Calculated properties

compound & space group & system & functional & remark & activation energy of diffusion at a fixed vacancy concentration [eV] \\
\hline
Ni2Al3 & P-3m1 & Zr migration by the vacancy mechanism, on Al's site, paired with a vacancy of Al & optB86b-vdW on r2SCAN geometries & the same calculation in r2SCAN missed its lab check; an upper bound & 0.42 \\
Ru2Al3 & I4/mmm & Os migration by the vacancy mechanism, on Al's site, paired with a vacancy of Al & r²SCAN & this method missed its lab check; an upper bound & 0.68 \\
molybdenum phosphide & P-6m2 & vacancy-mediated migration of bismuth, Mo-site substitutional–vacancy pair, vacancy also on the Mo site & optB86b-vdW on r2SCAN geometries & the same calculation in r2SCAN missed its lab check; a structure wasn't relaxed in its final electronic state; a saddle isn't fully relaxed; an upper bound & 3.49 \\
hafnium nitride & Fm-3m & vacancy-mediated migration of bismuth, Hf-site substitutional–vacancy pair, vacancy also on the Hf site & PBEsol on r2SCAN geometries & the same calculation in r2SCAN missed its lab check & 4.51 \\
HfC & Fm-3m & Pd migration by the vacancy mechanism, on C's site, paired with a vacancy of C & RPBE on r2SCAN geometries & the same calculation in r2SCAN missed its lab check & 3.22 \\
Ti3SiC2 & P63/mmc & Zr migration by the vacancy mechanism, on Si's site, paired with a vacancy of Si & optB86b-vdW on r2SCAN geometries & the same calculation in r2SCAN missed its lab check & 1.07 \\